First-principles data

Calculations on Ce₂AtBr₅ [Pm] with r²SCAN+U yield an absolute difference between majority- and minority-spin VBM energies of 0.27 eV and a fully spin-polarised energy range at the bottom of the conduction band of 0.89 eV.
With DFT (r2SCAN), we obtain for CaPt₄Sb₂ [P4₂/mnm] a ħω_p (intraband, unscreened) of 3.53 eV, a lowest principal unscreened plasma frequency of 3.34 eV, an energy of the lowest plasmon mode of 14.22 eV, a −ε′/ε″ (633 nm) of 0.07, a solar absorptivity of the opaque material of 42 % and a visible light transmittance of a 10 nm film of 30 %.
Calculations on Ga₂TiF₆ [P3̄m1] with r²SCAN+U+rVV10 yield an average volume of gallium atoms by Bader partitioning of 23.1 Å3, an average volume of titanium atoms by Bader partitioning of 6.5 Å3 and an average volume of fluorine atoms by Bader partitioning of 15.4 Å3.
Calculations on MgCu5In7 [Imm2] with DFT (r2SCAN) yield a density of electronic states at ε_F of 0.28 per eV per atom.
Calculations on La2ScRh4As3 [P-4m2] with DFT (r2SCAN) yield an E_form of -1.11 eV atom⁻¹.
Calculations on Ni2Ta9S6 [P-62m] with DFT (r2SCAN) yield an average volume of nickel atoms by Bader partitioning of 15.0 Å3, an average volume of tantalum atoms by Bader partitioning of 14.7 Å3 and an average volume of sulfur atoms by Bader partitioning of 22.0 Å3.
With DFT (r2SCAN), we obtain for Cr₂Pd₈Cu [C2/m] a calculated energy gap of 0.00 eV.
Calculations on C₃₄H₃₈N₄O₂ [P1̄] with r²SCAN + SOC yield a valence-band spin-splitting energy of 0.00 meV, a valence-band spin-splitting coefficient α of 0.00 eV Å, a spin-orbit-induced spin splitting in the conduction band of 0.00 meV and a spin-splitting coefficient α_CB of 0.00 eV Å.
Calculations on peretaite (CaSb₄O₄(SO₄)₂(OH)₂·2H₂O) with r²SCAN+rVV10 yield a nearest-neighbour H–O distance of 0.98 Å, a nearest-neighbour S–O distance of 1.47 Å, a nearest-neighbour Sb–O distance of 1.97 Å and a nearest-neighbour Ca–O distance of 2.39 Å.
With DFT (r2SCAN), we obtain for MnPdAu₂ [P4/mmm] an atomic volume of 16.2 Å^3/atom.
With r²SCAN+rVV10, we obtain for LiTlS [P4/nmm] a conduction-band effective mass of 0.28 mₑ.
With r²SCAN+rVV10, we obtain for K₃NdDy₂Se₆ [C2/m] an E(VB) − E(VB−1) of 0.00 eV.
With DFT (r2SCAN), we obtain for Pt₃Ga₂Ge [P2₁/m] a Pt 5d electron count per atom (filled states) of 9.0, a DOS-weighted average of E − E_F over occupied Pt 5d states of -3.93 eV, a Ga 4s electron count per atom (filled states) of 1.2, a DOS-weighted average of E − E_F over occupied Ga 4s states of -7.12 eV, a Ga 4p electron count per atom (filled states) of 2.1 and a DOS-weighted average of E − E_F over occupied Ga 4p states of -4.41 eV.
Calculations on K₂GeF₄ [Cmcm] with DFT (r2SCAN) yield a m_e* along c of 0.34 mₑ, an electron mass parallel to the b-axis of 6.0 mₑ and a m_e*[100] of 8.6 mₑ.
With r²SCAN+rVV10 shifted to the HSE06 gap, we obtain for RbMnPS₄ [I4/mcm] a refractive index in the long-wavelength limit of 1.92, an optical permittivity ε_opt of 3.67, a refractive index at a wavelength of 589 nm of 1.98, a double refraction at long wavelengths of 0.193, a Δn(589 nm) of 0.225 and a photon energy at which the direct absorption coefficient reaches 1 μm⁻¹ of 2.60 eV.
With DFT (r2SCAN), we obtain for YSc [Pmma] a plasma frequency of 2.72 eV, a root mean square (RMS) electron velocity on the Fermi surface of 3.12 ×10⁵ m/s, a resistivity–mean free path product (ρλ) of 21.8 ×10⁻¹⁶ Ω m², a ħω_p,min of 2.13 eV, a maximum Drude plasma frequency of 3.40 eV and a best-axis ρλ of 14.9 ×10⁻¹⁶ Ω m².
With DFT (r2SCAN), we obtain for TiVMn [Imma] a nearest-neighbour V–Mn distance of 2.47 Å and a nearest-neighbour Ti–Mn distance of 2.85 Å.
With DFT (r2SCAN), we obtain for ZrNiRhZn [I4̄m2] a compression modulus of 173 GPa.
With r²SCAN+rVV10, we obtain for AgPSe₃ [C2/m] an E_form of -0.10 eV atom⁻¹.
Calculations on Ba₂Pt₆InGe [C2/m] with DFT (r2SCAN) yield a compression modulus of 95 GPa.
With DFT (r2SCAN), we obtain for Sc8GeAs3Se4 [R-3m] an electric field gradient V_zz at Ge of 0.03 ×10²¹ V/m², an electric field gradient V_zz at As of 0.36 ×10²¹ V/m², an asymmetry parameter of the electric field gradient at As of 0.12, an As quadrupolar coupling magnitude of 2.72 MHz and a highest As NQR frequency of 1.36 MHz.
Calculations on Y₆GeTe₂S₃ [C2/m] with DFT (r2SCAN) yield a D(E_F) with spin-orbit interaction of 0.36 per eV per atom.
With DFT (r2SCAN), we obtain for BaCaAuSi₃ [Fmmm] a Ba-5d N(E_F) per eV per Ba atom of 0.18, a Ca-3d N(E_F) per eV per Ca atom of 0.15, an Au-5d N(E_F) per eV per Au atom of 0.031 and a Si-3p N(E_F) per eV per Si atom of 0.13.
With DFT (r2SCAN), we obtain for ErCr₄Al₈ [I4/mmm] a compression modulus of 99 GPa.